Formula	Symmetry	Case	Functional	Remark	Result
HfTa₂Nb₃N₆	P6̄m2	neutral Hf antisite on the Ta site, 48 atoms/cell	HSEsol	-	DOS within ~0.4 eV of EF 0.156 states/eV per atom
IrSb2	P21/c	(010) surface, 9.8 Å film	DFT (r2SCAN)	-	work function φ 4.8 eV
NiCu6	C2/m	(001) surface, 7.5 Å film	DFT-PBEsol	-	DOS within ~0.2 eV of EF 0.433 states/eV per atom
orthorhombic BeSiN2	Pna21	-	GW (G₀W₀@HSE06)	-	calculated largest Eg near the Fermi energy 7.031 eV; calculated gap between the highest occupied and lowest unoccupied levels 7.031 eV
(1 0 0) Mg₄In₃Ga₂ surface	C2/m	9.2 Å thick film	vdW-DF-C09	doubtful	DOS within ~0.2 eV of EF 0.486 states/eV per atom
(0 1 0) MgHg₄Te₅ surface	R3m	6.9 Å thick film	hybrid DFT (HSE06)	doubtful: the cell's symmetry or starting geometry may have kept it from a lower structure	ionization potential 5.4 eV
(1 1 0) NaBa₂RuO₆ surface	Fm3̄m	5.8 Å thick film	HISS	-	largest single-site spin moment (m_max) 0.563 μ_B
SrZnBiF	P4/nmm	Te atom occupying a Bi lattice site, on 1 of 8 sublattice sites	DFT (r2SCAN)	doubtful	ΔE_sub -0.6 eV
Ti2Au2AlIn	Amm2	-	DFT (r2SCAN)	-	crystal density 10.06 g cm⁻³; mean NN distance 2.682 Å; average distance from Al to its 11 nearest neighbors 2.868 Å; average distance from In to its 11 nearest neighbors 2.897 Å
Mg₂CdSn₃O₆	Cm	neutral O vacancy defect (site 3 of 3), 48 atoms/cell	r2SCAN+D3(BJ)	-	mean outward displacement of first-shell atoms from the defect site -0.082 Å; maximum host-atom displacement 0.424 Å
LiC2HO2	P-1	(010) surface, 9.4 Å film	N12	-	ionization potential 6.2 eV
Hf₂Si	-	(100)-oriented slab, approximately 10 Å thick	DFT-PBEsol	-	unit-cell parameter a 5.143 Å; b-axis length 6.511 Å; mean NN distance 2.678 Å; distance between the outermost atomic planes 8.240 Å
RbSrSb	P4/nmm	(100) surface, 5.6 Å film	DFT (LDA)	-	E_vac − E_CBM 2.0 eV
MgHg2SSe2	Cmc21	-	hybrid DFT (HSE06)	-	cell volume per atom 27 Å³ per atom
(1 0 0) ScAlGe surface	C2/m	8.2 Å thick film	HSE12+SOC	-	work function φ 3.2 eV
ZrTiWTe₆	P312	-	DFT (r2SCAN)	-	DOS within ~0.4 eV of EF 0.579 states/eV per atom